Calculated properties

Within DFT-r2SCAN, Cd1 K2 Sn1 [#63] is found to have a V/N of 37.8 Å³ per atom. Within PET-OMat-S (machine-learned potential), C3 In3 Ti1 [#194] is found to have a formation energy per atom of 0.75 eV/atom. Fr4AgBr3 [Cmmm] was studied in PET-MAD-S 1.6+D3(BJ) (machine-learned potential) (remark: doubtful: it relaxed to a cell whose proportions differ from the given one's by over 8%), where its formation energy per atom equals -1.45 eV/atom. Within DFT-PBEsol, Ag3 Nb1 S3 Se1 [#160] is found to have a V/N of 26.5 Å³ per atom. MgLaNi2Ga2 [P-3m1] (+2.4% biaxial strain in the (0001) plane) was studied in DFT-HSE06, where its calculated band gap Eg equals 0.00 eV. Cu1 Se6 Y3 [#2] (ε_[001] = +2%, uniaxial) was studied in PET-MAD-S 1.6 (machine-learned potential), where its energy relative to the unstrained structure equals 1.728 meV atom⁻¹ and its uniaxial stress σ (positive in tension) equals 1.102 GPa. Ag1 Hf3 Mn2 [#123] (at 10 GPa) was studied in DFT (LDA), where its V/N equals 15.2 Å³ per atom. B1 Pd6 Zn2 [#225] was studied in mBEEF, where its V/N equals 13.9 Å³ per atom. Al7 Nb2 Ni2 Ta1 [#8] was studied in BEEF-vdW, where its formation energy per atom equals -0.29 eV/atom. Ti2AlC MAX phase [P63/mmc] (-2% uniaxial strain along [0001]) was studied in DFT-r2SCAN, where its V/N equals 13.7 Å³ per atom. Within DFT-r2SCAN, As2 Cs3 In3 [#166] (with the lattice vectors of Cs3In3P2) is found to have a ⟨dNN⟩ of 3.202 angstrom and a mean distance between the arsenic site and the 3 closest atoms of 2.937 angstrom. Within SOGGA, RuCo2NiRhAl5 [Amm2] (remark: doubtful: it includes the strain energy of another functional's geometry) is found to have a formation energy per atom of -0.72 eV/atom.